Simulation summary

| compound | space group | theory | formation energy per atom [eV/atom] |
|---|---|---|---|
| Mn2TaSe6 | C2/m | r2SCAN+rVV10 | -0.75 |